crystal  space group  system  functional  remark  result
PtAs  P-3m1  -  r2SCAN  -  modulus of rigidity (G) 33 GPa; Young's modulus (Y) 92 GPa
BiCaBa  P4/nmm  -  r2SCAN+rVV10  -  density 5.53 g/cm^3; energy above the convex hull of competing phases 70 meV per atom; cohesive energy (E_coh) 3.31 eV atom⁻¹; density of states at the Fermi energy 0.33 per eV per atom
perovskite strontium hafnium sulfide  -  -  HSE06  -  calculated energy band gap 2.31 eV
MoSc2O6  P42/mnm  -  DD-r2SCANH with spin-orbit coupling  -  calculated energy band gap 3.46 eV
Li2CoC2O6  Fdd2  -  r2SCAN+U  -  modulus of rigidity (G) 23 GPa; Young's modulus (Y) 60 GPa
CsTbTe4  P4/nbm  -  HSE06  4f levels left out  calculated energy band gap 0.72 eV
PdNb3  Cmmm  -  PBEsol  -  atomic volume 16.7 Å³/atom
In2GeTe  I-42d  start: HSE06  GW (G0W0 from HSE06)  -  calculated energy band gap 0.60 eV
CdAlSbSe  Pmn21  -  the Wannier-Mott model (on r2SCAN's masses and permittivity)  by the Wannier-Mott model  calculated electron–hole binding energy counted in the optical gap E_opt 0.02 eV
HfSi2O6  C2/c  -  r2SCAN  -  density 4.66 g/cm^3; energy above the convex hull of competing phases 78 meV per atom; cohesive energy (E_coh) 6.87 eV atom⁻¹
ZnMg3S4  P-43m  -  r2SCAN  -  formation energy from the elements -1.48 eV atom⁻¹
MgPdTe  F-43m  -  r2SCAN+rVV10  -  formation energy from the elements -0.73 eV atom⁻¹